Simulation summary

PBEsol predicts that CoMn2Ni4 (Imm2) (remark: doubtful) has a calculated energy gap of 0.00 eV.
PBEsol predicts that CmS2 (P2_1/m) has a calculated energy gap of 0.00 eV.